Computed values

HSE06+D3 run on 4H-SnS2 (P63mc) finished: calculated smallest direct gap = 2.537 eV [experiment: SnS2 (CdI2 type (C6), P-3m1): smallest direct gap 2.88 eV (direct transition, optical absorption)]
HISS run on KNbO3 (Amm2), +1.12% shear strain between [001] and [100] finished: calculated smallest direct gap = 5.208 eV